Simulation summary

At the ωB97M-V//r²SCAN+rVV10 level, the vacancy left by removing a top Fe atom (originally bonded to 5 F) and 3 F on fivefold site of FeF₃(01-12) (A = 1.33 nm² per surface cell) (remark: not checked against measurements) shows a change in energy once the other metal atoms can change sites of -0.69 eV.